Pd/Ag(100), single adatom at a close-packed step | r²SCAN+rVV10 | energy at the step's foot relative to the terrace -0.409 eV
amorphous mixed oxide of indium, gallium and zinc in the atomic proportions 3:2:1, Ga atom (neighbours O at 1.83, 1.86 and 1.89 Å; H at 1.63 Å; nearest metal Zn at 3.22 Å; 1.63 Å from the defect) at an O vacancy holding one H (charge -1; as H on metal; the missing O was bonded to 1 In, 1 Ga and 1 Zn; nearest metals Zn at 1.9 Å, Ga at 1.9 Å, In at 2.2 Å, Ga at 3.2 Å and In at 3.7 Å) | LAK on r²SCAN geometries (remark: such values missed their lab check; a learned potential made the glass; metals trap two of the electrons, and in HSE06 such forms are almost never as stable as charge +1) | quadrupole coupling C_Q of ⁷¹Ga 19.9 MHz | field-gradient asymmetry η 0.60
monoclinic HfO₂, Nb_Hf–S_O complex, charge 0, spin 1/2, on the O site with 3 Hf at a mean 2.08 Å, about C1 symmetry, nucleus: Hf with 6 O at 2.04 to 2.34 Å and 1 S at 2.38 Å, 4.41 Å from the atom with the most spin | PBEsol on HSE06 geometries (remark: hardly checked against measurements for such a metal; the isotropic part lacks core polarization) | isotropic ¹⁷⁷Hf hyperfine coupling a 20.7 MHz | axial ¹⁷⁷Hf hyperfine coupling b (A∥ = a + 2b) 1.28 MHz
gas-phase reaction Al(NH₂)F₂ + NH₃ → Al(NH₂)₂F + HF | ωB97X-D3(BJ) | reaction entropy at 298 K and 1 bar -2.9 J/(mol K) | zero-point contribution to the reaction enthalpy -5.6 kJ/mol
gaseous BMe2(StBu), name: (tert-butanethiolato)dimethylborane | G0W0@ωB97X-D3(BJ)//ωB97X-D3(BJ) | binding energy of occupied level 13 (counted from the highest, with levels of like energy grouped) 18.2 eV
antiparallel bilayer MgI₂ with AbC AcB stacking, sites lettered from the bottom, anions in capitals | optB86b-vdW (remark: not checked against measurements; sensitive to the choice of valence shells) | interlayer spacing between the facing atomic planes 3.512 Å
Mo(110) (clean surface), Ti atom (bonded to 4 O) of intact adsorbed Ti(OiPr)4, coverage 0.65 per nm² | r²SCAN ΔSCF on r²SCAN+rVV10 geometries (remark: its lab check passed, but had no case like this; its calibration, in a metal, may not carry over; less sure for a transition metal in a compound) | core-level Ti 2p3/2 binding energy (from the Fermi level, calibrated to one measured line) 455.51 eV
gas-phase reaction Ru(dmbd)(CO)2 + SiH3NHSiH3 → RuH(N(SiH3)2)(dmbd)(CO)2, second reactant: a molecular model of an imide bridge; surface modeled: silicon nitride; dmbd: 2,3-dimethylbutadiene | r²SCAN-D4//ωB97X-D3(BJ) (remark: not checked against measurements; the new group bends back onto the metal, which a surface may not allow; an atom bridges the metal and another atom in the product) | reaction enthalpy at 298 K -22.3 kJ/mol
Pca2₁ ZrO₂ with 6.25% Er on cation sites, compensated by vacancies on 1.56% of O sites, (111) film at -2% biaxial strain, one quasi-random Zr30Er2O63 cell, lowest unconstrained path found for polarization reversal in 32 formula units | HSE06 on r²SCAN+rVV10 geometries (remark: 4f levels left out) | calculated band gap (at the transition state) 5.2 eV
sinoite (Si₂N₂O), point defect Sbᵢ, in the lowest form on its migration path | r2SCAN (remark: a rival form or path lies close; not checked against measurements) | relaxation volume (charge -1, Fermi level at the valence band top) 22.2 Å³ | relaxation volume (charge -1, Fermi level at the conduction band bottom) 11.6 Å³
rhombohedral BaTiO₃, point defect Au_Ti | r²SCAN with HSE06 band edges | highest stable charge 1 e | lowest stable charge -3 e
Cu(100) (clean surface), surface Cu atom (bonded to 8 Cu, and to N of the adsorbate; 0.2 Å above the adsorbate-free surface's top heavy atom; one of 3 alike) beside the adsorbed product of the step N2H4 → NHNH2* + H* (N2H4 dissociates at a bond to H), coverage 0.99 per nm² | r²SCAN+rVV10 (remark: the product may have lower forms) | shortest bond length Cu-Cu 2.50 Å | longest bond length Cu-Cu 2.63 Å | bond length Cu-N (to the adsorbate) 2.01 Å
the reaction Mo((CH3)3CN)2(N(CH3)2)2* → Mo((CH3)3CN)(N(CH3)2)2* + (CH3)3CN* on Si-terminated tetragonal MoSi2(112) precovered with 2.4 N(CH3)2 per nm², 1.65 nm² cell | rev-vdW-DF2 (remark: this method missed its lab check on clean surfaces' barriers; the surface itself rearranges; the layer rearranges into a higher form than its reference, and a lower one may exist) | activation barrier from the adsorbed reactant 2.10 eV | energy of the transition state relative to the gas-phase reactant -0.08 eV
amorphous indium-zinc oxide (2:1 In:Zn), O atom (bonded to 3 In and 1 Zn at 1.94 to 2.20 Å), defect-free, quenched sample 6 | r2SCAN (remark: such values missed their lab check; a learned potential made the glass) | quadrupole coupling C_Q of ¹⁷O 2.25 MHz | field-gradient asymmetry η 0.71
third intermediate in the aqueous cleavage of the Sc-O bond of Sc(OH)2(H2O)-OSi(OH)3 (a cluster model of a silicate of Sc) by H2O2 (keeping its O-O bond), 3 further explicit waters, etchant at 1 mol/L, a path on which the metal first binds the new group; at this point: with the bond whole and a new group other than water on the metal | B3LYP-D4/C-PCM | Sc-O distance (bond to the leaving group) 2.305 Å
rhombohedral LiNbO₃ [R3c, no. 161], point defect Ag_Nb, in the growth that favours it most, with chemical potentials relative to the elements of 0 eV for Ag and -7.72 eV for Nb | r²SCAN with HSE06 band edges (remark: not checked against measurements) | formation energy with Fermi level at valence band top (charge +5) 0.39 eV | formation energy with Fermi level at valence band top (charge +4) 0.81 eV | formation energy with Fermi level at valence band top (charge +3) 1.79 eV | formation energy with Fermi level at valence band top (charge +2) 2.97 eV | formation energy with Fermi level at valence band top (charge +1) 4.03 eV | formation energy with Fermi level at valence band top (charge 0) 5.08 eV
W/o-ZrO₂/W stack in short circuit ((001)-oriented Pca2_1 film, (110)-oriented metal), 8 cation planes thick, bcc W strained to fit the film, abrupt single-domain model, polarization counted from cubic fluorite, with 1/2 O removed and 1/2 F added for each outermost cation at its top interface, at the top electrode | r²SCAN+rVV10 (remark: this method missed its lab check; includes any change in the interface's bonding) | change in the electron barrier on polarization switching (pointing away from the electrode minus toward it) -0.14 eV | effective screening length -0.011 Å
free-standing (111) slab of monoclinic (P21/c) Hf₀.₅Zr₀.₅O₂ with 5 cation layers, Hf and Zr in alternate planes, with 3 NH3 taken up on each face per 49 Å² cell | r²SCAN+rVV10 (remark: not checked against measurements) | mean bond length of NH3 bound to 1 cation (at the surface) 2.40 Å | mean Bader charge of NH3 bound to 1 cation (at the surface) 0.03 e | mean bond length of O bound to 2 cations (at the surface) 2.05 Å | mean Bader charge of O bound to 2 cations (at the surface) -1.31 e | mean bond length of O bound to 3 cations (at the surface) 2.13 Å | mean Bader charge of O bound to 3 cations (at the surface) -1.33 e
atomic H on mixed-terminated (Al/Ir) IrAl(110) precovered with 15.6 Al/nm², 1.02 nm² cell | rev-vdW-DF2 (remark: this method missed its lab check on clean surfaces) | formation energy (against H2(g)) -0.19 eV | change in adsorption energy from the clean surface (positive if weaker) 0.43 eV
orthorhombic Nb₃B₄ [Immm, no. 71], (110) top surface, current along [1-10], single crystal with fully diffuse surfaces | r²SCAN + a Boltzmann size-effect model (remark: not checked against measurements; its bulk resistivity comes from a calculation that missed its lab check) | square-wire resistivity at 295 K (5 nm wide) 24.4 μΩ cm | square-wire resistivity at 295 K (10 nm wide) 16.7 μΩ cm | square-wire resistivity at 295 K (20 nm wide) 12.8 μΩ cm
CH₃CHI/Ru(0001) precovered with dmpd at a density of 1.3 nm⁻², 1.59 nm² cell, dmpd: 2,4-dimethylpentadienyl | optB88-vdW//rev-vdW-DF2 (remark: the same calculation in rev-vdW-DF2 missed its lab check on clean surfaces; the clean surface's cell may differ in width) | change in adsorption energy from the clean surface (positive if weaker) -1.55 eV
cubic Co [Fm3̄m, no. 225], Ti-C pair (Ti on Co's site and interstitial C), 108-site supercell, 3.05 Å apart, sharing 3 host neighbours, C beside 6 Co | r2SCAN | change in the relaxation volume on pairing -0.2 Å³ | largest displacement of a host atom 0.11 Å | Bader charge of Ti 1.34 e | shortest Ti-Co distance 2.53 Å | displacement of Ti off the lattice site 0.02 Å | Bader charge of C -0.96 e
anatase TiO₂ [I4₁/amd, no. 141], point defect Ni_Ti, net spin 1 μB at charge +1 and 0 μB at charge 0 | HSE06 (remark: the same atoms are lower as another defect; a lower electronic state was found; the host also self-traps holes; from an extrapolated curve; such barriers missed their lab check, and real ones can be far lower) | classical capture barrier from the configuration-coordinate curves (hole capture at charge 0) 0.04 eV | Marcus capture barrier (hole capture at charge 0) 0.04 eV
SiO₂ on strained Si₀.₅Ge₀.₅(001), lattice-matched in-plane to Si, Si dangling bond (backed by two Si and one Ge, a centre of the Pb family) with added F near the interface, 0.9 Å into the Si0.5Ge0.5 from interface 1 | HSE06 (remark: one site in one model; the site was built around H, so may be tight; a lower structure may be missing; not checked against measurements) | passivation reaction energy (negative if exothermic) exchanging atoms with F2 molecules (Fermi level at mid-gap of Si0.5Ge0.5) -4.77 eV | passivation reaction energy (negative if exothermic) from HF, releasing 1/2 H2 (Fermi level at mid-gap of Si0.5Ge0.5) -1.87 eV
hexagonal NbN [P6̄m2, no. 187], point defect Sc_Nb, rich limits set by the pure elements or spontaneous vacancies, ignoring other compounds | optB86b-vdW on r²SCAN geometries (remark: not checked against measurements) | solution energy (Nb-rich, Sc from bulk Sc) -0.24 eV | solution energy (N-rich, Sc from bulk Sc) -2.91 eV
P-doped GaN (P63mc, 6.25% of N sites substituted, 2.7×10²¹ cm⁻³), periodic array of neutral dopants, at the undoped r2SCAN lattice, no spin-orbit coupling | r2SCAN (remark: not checked against measurements; the valence band edge is ill-defined) | calculated mean energy of the P p level in the gap (above the valence band edge) 0.29 eV | calculated bottom of the P p level in the gap (above the valence band edge) -0.42 eV | calculated top of the P p level in the gap (above the valence band edge) 0.81 eV | filling of the P p level in the gap 100 % | share on P of the P p level in the gap 28 %
O-vacancy defect near the interface between HfO₂ and Si(001), 2.7 Å into the amorphous HfO2 from interface 1, the upper (001) face of Si against HfO2, total charge +2, reaction: H in the O vacancy + H on a nearby anion → the vacancy + H2 | HSE06 + transition-state theory with a kT/h prefactor (remark: one path at one site in one model; the vacancy has moved by the end; not checked against measurements) | log10 of the zero-point-corrected reverse rate per second (at 125 °C) -7.5 | log10 of the zero-point-corrected reverse rate per second (at 400 °C) 1.0
bare Si0.5Ge0.5(100), with buckled dimers (p(2×2)), Cl atom (bonded to Si, and to Si of the surface) of intact adsorbed Si2Cl6, coverage 0.82 per nm² | r²SCAN ΔSCF on r²SCAN+rVV10 geometries (remark: not checked against measurements; one random arrangement of the alloy; at best metastable, as a reacted form is lower) | core-level Cl 2p3/2 binding-energy shift (relative to Cl bonded to Si in gaseous Si2Cl6) -1.74 eV | initial-state part of the Cl 2p3/2 shift (relative to Cl bonded to Si in gaseous Si2Cl6) 0.63 eV | final-state (screening) part of the Cl 2p3/2 shift (relative to Cl bonded to Si in gaseous Si2Cl6) -2.37 eV
SiO₂(101) (α-cristobalite) terminated by 2.4 OH and 2.4 trimethylsilyloxy groups per nm², band of the symmetric C-H stretch of CH3 bonded to Si (the higher in wavenumber of 2 such; 2 modes per cell) at the reacting site after the step O-H* + HfCl4 → O-HfCl3* + HCl, 1.6 nm² cell | PBEsol (remark: such values missed their lab check in r2SCAN+rVV10; one of several forms of this termination; the product may have lower forms) | harmonic wavenumber (intensity-weighted mean) 2954 cm-1
SiH₄ on N(CH₃)₂-covered, Si-terminated NbSi₂(101̄2) (N(CH₃)₂ coverage 3.9 nm⁻²), 1.53 nm² cell | optB88-vdW//rev-vdW-DF2 (remark: the same calculation in rev-vdW-DF2 missed its lab check on clean surfaces; the layer rearranges into a higher form than its reference, and a lower one may exist; it may split as it lands; an adsorbed state may be short-lived) | change in adsorption energy from the clean surface (positive if weaker) 0.54 eV
non-crystalline Ga₂O₃, O atom (neighbours Ga at 1.86 Å (which has 4 O), Ga at 1.87 Å (4 O), Ga at 1.92 Å (4 O); 2.36 Å from the defect) at an O vacancy (charge 0; the missing O was bonded to 3 Ga; nearest metals Ga at 1.6 Å, Ga at 1.8 Å, Ga at 2.1 Å, Ga at 3.1 Å and Ga at 3.3 Å), 1 eV broadening, energy scale calibrated to ZnO's measured peak | r²SCAN with half a core hole (remark: such values missed their lab check; a learned potential made the glass) | peak energy of the O K-edge absorption (5th of 6 peaks) 542.6 eV | peak energy of the O K-edge absorption (6th of 6 peaks) 544.1 eV
amorphous indium-gallium oxide (1:1 In:Ga), O atom (bonded to 3 In and 1 Ga; 3.47 Å from the defect) at an O vacancy with one H 4.3 Å away (charge -1; as H on metal; the missing O was bonded to 1 In and 2 Ga; the metals nearest to the vacant site are Ga at 1.6 Å, Ga at 1.7 Å, In at 1.8 Å, Ga at 2.7 Å and Ga at 4.2 Å) | LAK on r²SCAN geometries (remark: such values missed their lab check; a learned potential made the glass; metals trap two of the electrons, and in HSE06 such forms are almost never as stable as charge +1) | quadrupole coupling C_Q of ¹⁷O -4.05 MHz